DFT results

[HSE] rock-salt MgO, Tc substitutional on Mg (Tc_Mg), charge +2, spin 3/2, about Oh symmetry, nucleus: Mg with 6 O at 2.05 to 2.15 Å, 3.04 Å from the atom with the most spin, mean of 12 alike: magnesium-25 quadrupole coupling constant eQV_zz/h = -2.13 MHz, EFG asymmetry parameter η = 0.28, net unpaired spin inside the atomic Voronoi polyhedron = 0.002 electrons, site-projected net spin of s character (PAW sphere) = 0.001 electrons